{"formula": "Al2SrY", "sg": "Fm-3m", "xc": "DFT-LDA", "near-Fermi-level density of states (DOS, window half-width ≈ 0.2 eV) [states/eV per atom]": 0.629, "mean Fermi speed [10⁵ m/s]": 4.745, "polycrystalline shear modulus in the Voigt-Reuss-Hill approximation [GPa]": 31.61, "aggregate Young's modulus Y (VRH) [GPa]": 78.78, "C11 [GPa]": 68.93, "C12 [GPa]": 43.19}
{"formula": "AgAuZn2Zr2", "sg": "P-6m2", "case": "under 5 GPa", "xc": "r2SCAN+rVV10", "near-Fermi-level density of states (DOS, window half-width ≈ 0.2 eV) [states/eV per atom]": 0.512}
{"formula": "Nb3Se2", "sg": "I4/mmm", "xc": "DFT-LDA", "near-Fermi-level density of states (DOS, window half-width ≈ 0.2 eV) [states/eV per atom]": 0.462}
{"formula": "CaAu2Ge2", "sg": "I4/mmm", "case": "on the lattice of CaPd2Ge2", "xc": "r2SCAN-L", "near-Fermi-level density of states (DOS, window half-width ≈ 0.2 eV) [states/eV per atom]": 0.268}
{"formula": "AlCuTa2", "sg": "I4/mmm", "xc": "HSE", "near-Fermi-level density of states (DOS, window half-width ≈ 0.2 eV) [states/eV per atom]": 0.331, "mean Fermi speed [10⁵ m/s]": 6.341, "polycrystalline shear modulus in the Voigt-Reuss-Hill approximation [GPa]": 73.76, "aggregate Young's modulus Y (VRH) [GPa]": 193.9, "C11 [GPa]": 223.2, "C12 [GPa]": 184.4}
{"formula": "AlCo5Ta2", "sg": "C222", "case": "+1.2% uniaxial strain parallel to [100]", "xc": "DFT-LDA", "near-Fermi-level density of states (DOS, window half-width ≈ 0.2 eV) [states/eV per atom]": 1.026, "electron spin polarization in an energy window around E_F [%]": -21.67, "maximum atom-resolved spin moment [μB]": 0.815}
{"formula": "Co2GeTi", "sg": "Fm-3m", "case": "ε_biax = +1% in the (110) plane", "xc": "r²SCAN", "near-Fermi-level density of states (DOS, window half-width ≈ 0.2 eV) [states/eV per atom]": 0.207, "mean Fermi speed [10⁵ m/s]": 4.326, "electron spin polarization in an energy window around E_F [%]": 99.82, "maximum atom-resolved spin moment [μB]": 1.200, "strain energy [meV/atom]": 2.851, "average in-plane stress (tensile positive) [GPa]": 3.662}
{"formula": "BGa3N2P2", "sg": "P3m1", "xc": "HSE", "near-Fermi-level density of states (DOS, window half-width ≈ 0.2 eV) [states/eV per atom]": 0.037, "polycrystalline shear modulus in the Voigt-Reuss-Hill approximation [GPa]": 85.66, "aggregate Young's modulus Y (VRH) [GPa]": 213.9, "C11 [GPa]": 257.6, "C12 [GPa]": 81.40, "C13 [GPa]": 62.46}
{"formula": "AuRbS", "sg": "P-6m2", "case": "at the lattice parameters of RbAgS", "xc": "SCAN+rVV10", "near-Fermi-level density of states (DOS, window half-width ≈ 0.2 eV) [states/eV per atom]": 0.062}
{"formula": "PdAl", "sg": "Pmmn", "xc": "GGA-PBEsol", "near-Fermi-level density of states (DOS, window half-width ≈ 0.2 eV) [states/eV per atom]": 0.476, "mean Fermi speed [10⁵ m/s]": 6.421}
{"formula": "Co3Si", "sg": "P63/mmc", "case": "ε_biax = +1% in the (10-10) plane", "xc": "GGA-PBEsol", "near-Fermi-level density of states (DOS, window half-width ≈ 0.2 eV) [states/eV per atom]": 1.140, "strain energy [meV/atom]": 3.314, "average in-plane stress (tensile positive) [GPa]": 5.122}
{"formula": "PbRh2Sn3", "sg": "Fmm2", "xc": "TPSS", "near-Fermi-level density of states (DOS, window half-width ≈ 0.2 eV) [states/eV per atom]": 0.427}
{"formula": "Ti2Rh", "sg": "I4/mmm", "case": "-1.2% biaxial strain in the (001) plane", "xc": "LAK", "remark": "doubtful: the average over energy may be far from the value at the Fermi level itself, and can even change the other way", "near-Fermi-level density of states (DOS, window half-width ≈ 0.2 eV) [states/eV per atom]": 0.423}
{"formula": "BaGe2", "sg": "P-3m1", "xc": "GGA-PBEsol", "near-Fermi-level density of states (DOS, window half-width ≈ 0.2 eV) [states/eV per atom]": 0.160, "mean Fermi speed [10⁵ m/s]": 4.421}
{"formula": "VHf2S3Se3", "sg": "P3m1", "xc": "rVV10", "near-Fermi-level density of states (DOS, window half-width ≈ 0.2 eV) [states/eV per atom]": 0.235, "electron spin polarization in an energy window around E_F [%]": 78.92, "polycrystalline shear modulus in the Voigt-Reuss-Hill approximation [GPa]": 23.49, "aggregate Young's modulus Y (VRH) [GPa]": 58.65, "C11 [GPa]": 118.2, "C12 [GPa]": 31.99}
{"formula": "Ba2CaNbSe6", "sg": "C2/m", "xc": "r²SCAN", "near-Fermi-level density of states (DOS, window half-width ≈ 0.2 eV) [states/eV per atom]": 0.397}
{"formula": "RhRuVZn", "sg": "F-43m", "xc": "optB88-vdW+SOC", "near-Fermi-level density of states (DOS, window half-width ≈ 0.2 eV) [states/eV per atom]": 0.294}
{"formula": "Zr2Au3", "sg": "P4/nmm", "xc": "r2SCAN+SOC", "near-Fermi-level density of states (DOS, window half-width ≈ 0.2 eV) [states/eV per atom]": 0.407}
{"formula": "MoSiY", "sg": "P4/nmm", "xc": "GGA-PBEsol", "near-Fermi-level density of states (DOS, window half-width ≈ 0.2 eV) [states/eV per atom]": 0.803, "C11 [GPa]": 145.5, "C12 [GPa]": 164.3, "C13 [GPa]": 69.08, "C33 [GPa]": 208.5, "C44 [GPa]": 80.45}
{"formula": "Nb5Pt3", "sg": "Cmmm", "xc": "r2SCAN+SOC", "near-Fermi-level density of states (DOS, window half-width ≈ 0.2 eV) [states/eV per atom]": 0.719}
{"formula": "GaMoSb", "sg": "I4mm", "xc": "DFT-LDA", "near-Fermi-level density of states (DOS, window half-width ≈ 0.2 eV) [states/eV per atom]": 0.212, "mean Fermi speed [10⁵ m/s]": 3.451}
{"formula": "rock-salt HfN", "case": "+1.6% uniaxial strain parallel to [111]", "xc": "HSE", "near-Fermi-level density of states (DOS, window half-width ≈ 0.2 eV) [states/eV per atom]": 0.261, "mean Fermi speed [10⁵ m/s]": 12.28, "strain energy [meV/atom]": 2.415, "uniaxial stress (+ tensile, − compressive) [GPa]": 4.628}
{"formula": "GeSiTi2", "sg": "Cmmm", "xc": "rSCAN", "near-Fermi-level density of states (DOS, window half-width ≈ 0.2 eV) [states/eV per atom]": 0.538, "mean Fermi speed [10⁵ m/s]": 3.577}
{"formula": "CNRuW", "sg": "I41md", "case": "at the lattice parameters of TiWCN", "xc": "HSE", "near-Fermi-level density of states (DOS, window half-width ≈ 0.2 eV) [states/eV per atom]": 0.587}
{"formula": "Cu2LaZn2", "sg": "I4/mmm", "case": "+3% biaxial (110) strain at constant perpendicular cell length", "xc": "HSE", "near-Fermi-level density of states (DOS, window half-width ≈ 0.2 eV) [states/eV per atom]": 0.528, "strain energy [meV/atom]": 14.01, "average in-plane stress (tensile positive) [GPa]": 3.829}
{"formula": "SSe3SnW", "sg": "P3m1", "xc": "rVV10", "near-Fermi-level density of states (DOS, window half-width ≈ 0.2 eV) [states/eV per atom]": 0.243}
{"formula": "Au3Cu5", "sg": "Cmmm", "case": "-1.2% biaxial strain in the (001) plane", "xc": "GGA-PBEsol", "near-Fermi-level density of states (DOS, window half-width ≈ 0.2 eV) [states/eV per atom]": 0.308, "strain energy [meV/atom]": 1.887, "average in-plane stress (tensile positive) [GPa]": -1.843}
{"formula": "Mo3SSe2Te3", "sg": "P3m1", "xc": "r2SCAN+rVV10", "near-Fermi-level density of states (DOS, window half-width ≈ 0.2 eV) [states/eV per atom]": 0.319}
{"formula": "SrAl4", "sg": "I4/mmm", "case": "on the lattice of SrMg4", "xc": "HSE", "near-Fermi-level density of states (DOS, window half-width ≈ 0.2 eV) [states/eV per atom]": 0.458}
{"formula": "CuLaPdZn", "sg": "R3m", "xc": "r²SCAN", "near-Fermi-level density of states (DOS, window half-width ≈ 0.2 eV) [states/eV per atom]": 0.581, "mean Fermi speed [10⁵ m/s]": 5.150}
{"formula": "AgSrZn", "sg": "P-6m2", "case": "at the lattice parameters of SrAuAg", "xc": "optB88-vdW", "near-Fermi-level density of states (DOS, window half-width ≈ 0.2 eV) [states/eV per atom]": 0.624}
{"formula": "ScPtAgIn", "sg": "F-43m", "xc": "BEEF-vdW", "near-Fermi-level density of states (DOS, window half-width ≈ 0.2 eV) [states/eV per atom]": 0.563, "mean Fermi speed [10⁵ m/s]": 5.379}